Simulation summary

## amorphous HfO₂ with 6.7 OH/nm², reaction Hf(MeCp)2Me(OMe) → Hf(MeCp)2(OMe)* + Me* (Hf(MeCp)2Me(OMe) = methoxo(methyl)bis(methylcyclopentadienyl)hafnium), 1.19 nm² periodic slab, gas held at 10 Pa
transition-state theory on HSE06-D3(BJ)//r2SCAN+rVV10 results
remark: r2SCAN+rVV10 missed its lab check on sticking probabilities; a lower path may exist; one patch of a glass that a learned potential made; other bonds change too; with estimated vibrations
log10 of the rate constant of the reaction from the adsorbed state in s⁻¹ (250 °C): -5.8

## gas-phase reaction Ga(iPr)3 + NH3 → Ga(iPr)2(NH2) + C3H8
r2SCAN-D4//PBE0-D3(BJ) results
remark: not checked against measurements; the barrier from the reactants' complex may be much higher
activation enthalpy at 298 K (one step, from separated reactants): 41.9 kJ/mol

## polar orthorhombic (Pca21) ZrO2 with Al on 12.5% of the cation sites and Ta on 12.5% of the cation sites, stress-free, one quasi-random Zr24Al4Ta4O64 cell
r²SCAN results
remark: not checked against measurements; uncertain, as one strain is very soft
Hill bulk modulus: 136 GPa
Hill shear modulus: 70 GPa

## rock-salt MgO supercell with 4 of its 16 Mg atoms replaced by Be, one quasi-random cell, (001) film clamped to the lattice of NbN, space group P1, pseudocubic axes a ≤ b
PBEsol on r2SCAN+rVV10 geometries results
remark: this method missed its lab check; the rock-salt cell is far from its ideal form
optical permittivity along a: 3.18
optical permittivity along b: 3.20
optical permittivity along c: 3.11